First-principles data

| Formula | Symmetry | System | Method | Remark | top zone-centre optical mode [cm⁻¹] |
|---|---|---|---|---|---|
| RuCoAl | Cmcm | -0.8% biaxial strain in the (001) plane | PET-OMat-S (machine-learned potential) | without LO-TO splitting | 395 |
| ScTaN2O | Pmc21 | on the lattice of YTaN2O | DFT (r2SCAN) | without LO-TO splitting | 942 |
| Li2InGaSe4 | I-4 | P = 1.5 GPa | DFT (r2SCAN) | without LO-TO splitting | 383 |
| MnPtCu2 | I4/mmm | uniaxial strain ∥ [110]: +4.5% | DFT (r2SCAN) | without LO-TO splitting | 236 |
| AlSiS | R-3m | at 1 GPa | rev-vdW-DF2 | without LO-TO splitting | 518 |
| LaZn3Ga | I4mm | - | PET-OMat-S (machine-learned potential) | without LO-TO splitting | 204 |
| Ru3Pd3Ge2Si | Amm2 | - | DFT-PBEsol | without LO-TO splitting | 424 |
| MnBeZn2O4 | I-42m | uniaxial strain ∥ [110]: -1.6% | hybrid DFT (HSE06) | without LO-TO splitting | 667 |